rev-vdW-DF2 run on loss of one H atom from adsorbed N2H4 to the Ru(0001) surface, leaving NH2NH* and H*, at a CH3 precoverage of 5.9 per nm², 1.02 nm² cell (remark: this method missed its lab check on clean surfaces' barriers; any barrier to entering the layer is left out) finished: energy of the transition state relative to the gas-phase reactant = -0.47 eV